First-principles data

MgSi in No. 11 | r2SCAN meta-GGA | color coordinate L* 77 | CIELAB a* -1 | CIELAB yellow-blue coordinate b* -5 | metric chroma C*ab 5
In6MgSc in No. 123 | r2SCAN meta-GGA | Sc 3d orbital occupancy per atom 1.9 | centroid of the occupied Sc 3d PDOS (EF = 0) -1.61 eV | In 5s orbital occupancy per atom 1.2 | centroid of the occupied In 5s PDOS (EF = 0) -5.29 eV | In 5p orbital occupancy per atom 2.1 | centroid of the occupied In 5p PDOS (EF = 0) -3.45 eV
Rh8Ta in No. 139 | r2SCAN meta-GGA | spectral extent of optical hyperbolicity 0.00 eV | mean ε2 over 800–2500 nm (interband only, no Drude term) 84
SrInBr2Cl in P21/m | r²SCAN+rVV10 | nearest-neighbour Sr–Cl distance 2.92 Å | nearest-neighbour Sr–Br distance 3.06 Å | nearest-neighbour In–Br distance 3.08 Å
Y3Ru2Hg in P4/mmm | r2SCAN meta-GGA | principal component of the electric field gradient at the ruthenium site 2.68 ×10²¹ V/m² | ηQ(Ru) 0.00 | magnitude of the Ru quadrupole coupling constant 29.8 MHz | position of the highest-frequency peak in the ruthenium NQR spectrum 8.95 MHz
Ge3Sc2Zn3 in No. 47 | r2SCAN meta-GGA | second-order elastic constant C44 24.3 GPa | second-order elastic constant C55 41.9 GPa | second-order elastic constant C66 59.2 GPa
GaGeRbS4 in No. 4 | r²SCAN+rVV10 | centre of gravity of the occupied Ge 4s states with respect to the top of the valence band -9.67 eV | Ge 4p orbital occupancy per atom 2.2 | S 3p orbital occupancy per atom 4.7 | centre of gravity of the occupied S 3p states with respect to the top of the valence band -1.89 eV
CoCrF5 in Immm | r²SCAN+U | electron DOS mass mde 2.8 m_e | electron effective density of states (Nc) at room temperature 1.2e+20 per cm³ | energy distance to the next-lowest conduction band with the same spin orientation 0.00 eV | mh 7.9 m_e | density of states effective mass of holes 8.9 m_e | effective DOS Nv (T = 300 K) 6.7e+20 per cm³